Calculated properties

At the CCSD(T)//ωB97X-D3(BJ) level, the gas-phase dissociation AlMe2(NC4H8) → AlMe2 + NC4H8 (ligand: pyrrolidino) (remark: not checked against measurements) shows a BDE(0 K) of 4.12 eV. At the LAK ΔSCF on r2SCAN geometries level, the nearest metal to an H on metal at interstitial H (charge -1) in amorphous InGaZnO4 cooled from the melt at 3 K/ps (remark: not checked against measurements; a learned potential made the glass; without the cell's charged background, about 0.2 eV higher per unit of positive charge; some sites include a lasting rearrangement of the glass; most sites probably have a lower form) shows a Zn 2p XPS binding energy shift from the zinc average of the defect-free film, mean of the 6 sites coordinated to 4 O and 1 H of -0.04 eV. According to LAK on r2SCAN geometries, an O atom (neighbours Ga at 1.81 Å (which has 4 O), Zn at 1.93 Å (3 O), Zn at 1.96 Å (4 O); 2.93 Å from the defect) at an O vacancy (charge +1; the missing O was bonded to 1 Ga and 3 Zn; nearest metals Ga at 1.7 Å, Zn at 2.0 Å, Zn at 2.6 Å, Zn at 2.8 Å and Ga at 3.2 Å) in a-Ga-Zn-O (cation ratio Ga:Zn = 1:5) (remark: not checked against measurements; a learned potential made the glass; this form is never the stable one in HSE06) has a ¹⁷O isotropic hyperfine coupling constant of -24.2 MHz, a principal ¹⁷O hyperfine coupling constant of smallest magnitude of -16.4 MHz, a ¹⁷O hyperfine principal value (intermediate in magnitude) of -16.8 MHz and a principal ¹⁷O hyperfine coupling constant of largest magnitude of -39.4 MHz. At the RPBE//rev-vdW-DF2 level, a C5H4CH3(ads) layer on the Ir(100) slab (1.86 nm² surface supercell) (remark: not checked against measurements) shows an average formation energy per adsorbate at a coverage of 0.5 nm⁻², relative to gas-phase CH4 and H2 of 5.55 eV, an average formation energy per adsorbate at a coverage of 1.1 nm⁻², relative to gas-phase CH4 and H2 of 5.63 eV, an average formation energy per adsorbate at a coverage of 1.6 nm⁻², relative to gas-phase CH4 and H2 of 5.70 eV, an average formation energy per adsorbate at a coverage of 2.1 nm⁻², relative to gas-phase CH4 and H2 of 5.79 eV and an average formation energy per adsorbate at a coverage of 2.7 nm⁻², relative to gas-phase CH4 and H2 of 5.99 eV. According to ωB97M-V//ωB97X-D3(BJ), the gas-phase abstraction Rh(EtCp)(chd) + CH3 → Rh(cyclo[C(CHCH3)CHCHCHCH])(chd) + CH4 (chd: 1,3-cyclohexadiene) (remark: this method missed its lab check on transition metals' reaction enthalpies) has an enthalpy of reaction at 298 K of -65.0 kJ mol⁻¹, a ΔG_rxn (100 °C, 1 bar) of -68.8 kJ mol⁻¹, a ΔG_rxn (200 °C, 1 bar) of -69.5 kJ mol⁻¹, a ΔG_rxn (300 °C, 1 bar) of -70.0 kJ mol⁻¹ and a ΔG_rxn (400 °C, 1 bar) of -70.5 kJ mol⁻¹. At the rev-vdW-DF2 level, a 5-atom Rh cluster on hydroxylated monoclinic HfO2(-111), with 2.3 terminal OH and 2.3 bridging OH per nm² (unreacted with the surface) (remark: the same calculation in r2SCAN+rVV10 missed its lab check) shows an energy of the heaped or upright form relative to the flat-lying form of -0.92 eV. According to harmonic transition-state theory on rev-vdW-DF2, the reaction Mo(PhEt)2* → Mo(PhEt)* + PhEt* on Mo(110) precovered with 0.6 PhEt per nm² (1.75 nm² cell, PhEt: ethylbenzene) (remark: this method missed its lab check on clean surfaces' barriers; the path may rise further; only an estimate, as no saddle converged; may be too fast, as any rise to the separated fragments isn't counted) has a 200 °C forward rate constant, log10(k/s⁻¹) of 2.8, a 300 °C forward rate constant, log10(k/s⁻¹) of 4.5 and a 400 °C forward rate constant, log10(k/s⁻¹) of 5.7. According to ωB97M-V//ωB97X-D3(BJ), the gas-phase ligand-exchange reaction SiBr4 + SiCl4 → SiBr3Cl + SiBrCl3 (remark: not checked against measurements) has an enthalpy of reaction at 298 K of 1.2 kJ mol⁻¹, a ΔG_rxn (100 °C, 1 bar) of -8.0 kJ mol⁻¹, a ΔG_rxn (200 °C, 1 bar) of -10.6 kJ mol⁻¹, a ΔG_rxn (300 °C, 1 bar) of -13.3 kJ mol⁻¹ and a ΔG_rxn (400 °C, 1 bar) of -15.9 kJ mol⁻¹. At the r2SCAN+rVV10 level, the reaction Zn(C2H5)2(g) → ZnC2H5* + C2H5* (dissociative adsorption; ZnC2H5 goes to the N atom and C2H5 to the Al atom) at two bonded surface atoms (bare Al and bare N) on clean AlN(11-20) slab (1.07 nm² surface cell) (remark: the path is probably at a poor site) shows a Zn–N interatomic distance for the new bond in the product structure of 1.86 angstrom and a C–Al interatomic distance for the new bond in the product structure of 1.99 angstrom. According to r2SCAN with a full core hole, an O atom (of a hydroxyl; neighbours In at 2.12 Å (which has 6 O), In at 2.17 Å (6 O), In at 2.34 Å (6 O); H at 0.998 Å; 1.0 Å from the defect) at interstitial H (charge +1; as a hydroxyl; nearest metals In at 2.4 Å, In at 2.4 Å, In at 2.7 Å, Ga at 2.7 Å and Ga at 2.9 Å) in a-In-Ga-O (cation ratio In:Ga = 2:1) (1 eV smearing, energy calibration from the experimental ZnO peak position) (remark: such values missed their lab check; a learned potential made the glass) has a rising-edge energy at 0.25 Mb in the O K-edge absorption spectrum of 533.28 eV, an absorption-weighted mean photon energy ⟨E⟩ at the O K edge from 528 to 548 eV of 539.51 eV, a location of the 1st of 4 maxima in the O K-edge absorption cross-section of 534.6 eV, an absorption peak position E_peak at the O K edge (peak 2 of 4) of 537.0 eV, an O K-edge photoabsorption peak location (no. 3 of 4) of 538.8 eV and an O K-edge XAS peak position (4th of 4 peaks) of 545.6 eV. According to r2SCAN on HSE06 geometries, Rh on Ga's site in wurtzite GaN (space group P63mc) (charge +1, spin 1/2, about C1 symmetry, nucleus: Rh with 4 N at 1.95 to 2.00 Å, part of the defect and with the most spin) has a local spin population from Voronoi analysis of 0.552 electrons. At the rev-vdW-DF2 level, the reaction Ru(chd)* → Ru* + chd* on Al/Ru-terminated RuAl(110) (chd: 1,3-cyclohexadiene) (remark: this method missed its lab check) shows an intrinsic activation energy of the surface step, from the adsorbed reactant of 0.92 eV.